Calculations on defect chalcopyrite CdGa$_{2}$Se$_{4}$ with r2SCAN yield a shear modulus of 21 GPa and a Young's modulus of 53 GPa. With r2SCAN, we obtain for cubic GeSe a theoretical density of 5.68 g/cm3, an energy relative to the most stable decomposition products of 99 meV/atom and a cohesive energy of 3.34 eV atom⁻¹. In experiments on GeSe (Pnma), the cohesive energy is 642 kJ/mol (heats of formation). In experiments on GeSe (orthorhombic, Pnma), the density is 5.6 g/cm³ (298 K). With r²SCAN+rVV10, we obtain for Ba$_{5}$YO$_{6}$ (C2/m) a V/N of 19.3 Å³ per atom. Calculations on TiWNi$_{6}$ (P4/mmm) with r2SCAN yield a V/N of 11.6 Å³ per atom. With r²SCAN+rVV10, we obtain for Y$_{3}$N$_{2}$ (C2/m) an E$_{f}$ of -1.58 eV atom⁻¹. With r2SCAN, we obtain for a (10$\bar{1}$1) slab of ZrTi$_{2}$ (P6/mmm) an E$_{ads}$(F) from r2SCAN of -2.942 eV. Calculations on CuAl2-type FeGe$_{2}$ with r²SCAN, from the Fermi surface yield an average plasma frequency ω$_{p}$ of 2.27 eV. With G₀W₀@r²SCAN (with r²SCAN's spin-orbit coupling added), we obtain for Al$_{2}$SiTe (I$\bar{4}$2d) a calculated spin-orbit-corrected G0W0 minimum direct gap of 1.73 eV and a calculated difference between the direct and fundamental band gaps (G0W0+SOC) of 0.00 eV. With r2SCAN, we obtain for the (110) surface of Fe13Ge3 (Pm-3m) an E$_{surf}$ of 1.95 J m⁻². With r2SCAN, we obtain for MnPtSb$_{6}$ (C2/m) a bulk elastic modulus of 51 GPa. With r²SCAN+rVV10, we obtain for Hf2ZrN2 (R-3m) a theoretical density of 11.32 g/cm3, an energy relative to the most stable decomposition products of -2 meV/atom, a cohesive energy of 7.47 eV atom⁻¹ and a density of states at the Fermi level of 0.27 per eV per atom. With RPBE, we obtain for a (10$\bar{1}$1) slab of CeRh$_{3}$B$_{2}$ (P6/mmm) a RPBE adsorption energy of H of -0.93 eV, a RPBE-calculated adsorption energy E$_{ads}$ for CO of -1.799 eV and a RPBE-calculated ΔE$_{ads}$(H) − ΔE$_{ads}$(CO) of 0.86 eV. Calculations on Tl$_{4}$PbTe$_{3}$ (I4/mcm) with HSE06 yield a p-type Fermi surface complexity factor calculated with the HSE06 hybrid functional of 5.0, a smallest eigenvalue of the HSE06 hole effective mass tensor of 0.15 mₑ, a m$_{h}$* in the heaviest direction (HSE06) of 0.27 mₑ, a smallest HSE06-calculated vertical energy distance from the hole band to the next band near the VB edge of 0.60 eV, an assured HSE06 complexity factor for holes of 5.0 and an assured valence-band density of states effective mass at the HSE06 level of 0.62 mₑ. With rev-vdW-DF2, we obtain for NbS$_{2}$ (P$\bar{6}$m2) a theoretical density of 4.55 g/cm3, an energy relative to the most stable decomposition products of 6 meV/atom and a density of states at the Fermi level of 0.94 per eV per atom. In the lab, NbS2 (rhombohedral, R3m) shows a density of 4.4 g/cm³ (298 K). Calculations on MgTa$_{2}$O$_{6}$ (P321) with r2SCAN yield a shear modulus of 114 GPa and a Young's modulus of 289 GPa. With r2SCAN, we obtain for the neutral point defect V$_{\mathrm{Fe}}$ in xifengite (Fe$_{5}$Si$_{3}$) a total magnetic moment change ΔM upon vacancy formation of 2.16 μB.